Computed values

When a neutral vacancy on the N sublattice (VN) (next to 1 Ga and 5 Sc) in Sc3GaN4 in Cmmm (32 atoms per supercell) is calculated with DFT (r2SCAN), the average outward displacement of the defect's nearest neighbors is 0.055 angstrom and the largest displacement magnitude among host-lattice atoms is 0.101 angstrom.
We ran BEEF-vdW on a La6NSe3S2(010) slab in C2/m (18.4 Å thick layer) and found that its mean density of states in a window of roughly ±0.2 eV centred on EF is 0.638 states/eV per atom.
When a LaNiGe(100) slab in P4/nmm (6.3 Å thick layer) is calculated with mBEEF, the mean density of states in a window of roughly ±0.2 eV centred on EF is 1.009 states/eV per atom.
When Cd substituting for Ga (9-fold site) in CaCo2Ga3 in Cmcm (1 in 12) is calculated with SevenNet-0 (machine-learned potential), the substitutional energy is 1.29 eV.
We ran DFT-PBEsol on a TlCdCrCl6(11-20) slab in P312 (6.5 Å thick layer) and found that its surface energy γ is 0.22 J/m^2.
When Cs3Ag3P2 in R-3m is calculated with hybrid DFT (HSE06), the calculated largest Eg near the Fermi energy is 2.123 eV and the calculated gap between the highest occupied and lowest unoccupied levels is 2.123 eV.
When an Ag4SiO4(001) slab in P42/n (9.3 Å thick layer) is calculated with DFT-PBEsol, the surface energy γ is 0.66 J/m^2.
We ran DFT-PBEsol on a neutral vacancy on the Sr sublattice (VSr) (12-fold site) in Ba5Sr5Mg2 in C2/m (36 atoms per supercell) and found that its mean density of states in a window of roughly ±0.4 eV centred on EF is 1.417 states/eV per atom.
We ran DFT (r2SCAN) on a neutral Al vacancy (next to 6 Al, 2 Co, 2 Ir and 4 Ni) in IrCoNiAl3 in Amm2 (24-atom cell) and found that its average outward displacement of the defect's nearest neighbors is -0.016 angstrom and its largest displacement magnitude among host-lattice atoms is 0.042 angstrom.
When a neutral H interstitial defect (H_i) in Zr4RhCo in I422 (24 atoms per supercell) is calculated with hybrid DFT (HSE06), the mean density of states in a window of roughly ±0.4 eV centred on EF is 0.823 states/eV per atom.
We ran r2SCAN+rVV10 on TaNbNi8Al2 in P-4m2 and found that its volume is 12.0 Å³/atom.
When SrO3 in Aea2 is calculated with r2SCAN+D3(BJ), the electron effective mass is 1.22 mₑ.
When a neutral vacancy on the Sb sublattice (VSb) in ScSbO4 in C2/c (24 atoms per supercell) is calculated with DFT-PBEsol, the net magnetic moment of the simulation cell (spin only) is 5 Bohr magnetons and the largest single-site spin moment (m_max) is 1.081 Bohr magnetons.
When a (10-10) film of Zr2NiZn3 (about 9 Å thick, orientation given in the ordered crystal's axes, with mercury in place of the outermost zinc) is calculated with hybrid DFT (HSE06), the net spin moment is 0.32 Bohr magnetons per atom.
When C-site N (NC) in Nb4InC2Se in P-6m2 (doped with 25% nitrogen) is calculated with DFT-PBEsol, the mean density of states in a window of roughly ±0.4 eV centred on EF is 0.467 states/eV per atom.
We ran TM on Fe substituting for Mn (site 1 of 2) in BiInMn2O6 in R3 (1 in 8) (remark: doubtful: it includes the strain energy of another functional's geometry) and found that its substitutional energy is 1.67 eV.
We ran HSE12 on Ca2ZnGa4Al3 in P-4m2 and found that its mean density of states in a window of roughly ±0.4 eV centred on EF is 0.163 states/eV per atom.
We ran TM on Sc3Au2Cu in P4/mmm and found that its calculated band gap Eg is 0.00 eV.
We ran N12 on a MgLaNi2P2(11-20) slab in P-3m1 (7.9 Å thick layer) (remark: doubtful: it includes the strain energy of another functional's geometry) and found that its surface energy γ is 1.23 J/m^2.
When a neutral vacancy on the Ba sublattice (VBa) in Ba2Zr3O8 in C2/m (26 atoms per supercell) is calculated with MS-B86bl, the net magnetic moment of the simulation cell (spin only) is 2.001 Bohr magnetons and the largest single-site spin moment (m_max) is 0.654 Bohr magnetons.
We ran HSEsol on a Sc3RuGa2Al3(10-10) slab in P-62m (5.7 Å thick layer) and found that its calculated band gap Eg is 0.00 eV.
We ran HISS on a ScGe2(001) slab in Cmcm (5.7 Å thick layer) and found that its mean density of states in a window of roughly ±0.2 eV centred on EF is 0.328 states/eV per atom.
When Hf-site Zr (ZrHf) in Hf2Mo3Si in P63/mmc (doped with 8.33% zirconium) is calculated with DFT (r2SCAN), the mean density of states in a window of roughly ±0.4 eV centred on EF is 0.678 states/eV per atom.
We ran AM05 on Ge-site Sn (SnGe) (next to 2 C and 2 Si) in Ge2Si7C in Imm2 (doped with 25% tin) and found that its calculated gap between the highest occupied and lowest unoccupied levels is 0.000 eV.